First-principles data

Within r²SCAN, BaSrBeAs<sub>2</sub> [#36] is found to have a density of 4.396 g/cm³, a mean distance to the nearest neighbour of 2.650 Å, a lattice constant a of 4.162 Å, a lattice constant b of 16.19 Å, a lattice constant c of 8.608 Å and a mean distance from the Be site to its 4 nearest neighbours of 2.560 Å.
Within HSE, Fr2Rb2CuAg3Te4 [Cm] is found to have a density of 5.751 g/cm³, a mean distance to the nearest neighbour of 3.107 Å, a lattice constant a of 23.66 Å, a lattice constant b of 4.768 Å, a lattice constant c of 8.272 Å and a β of the conventional cell of 110.4 °.